{"compound": "VPt6Sn", "space_group": "P4/mmm", "method": "DFT-r2SCAN", "resistivity times mean free path along worst axis [×10⁻¹⁶ Ω m²]": 37.8}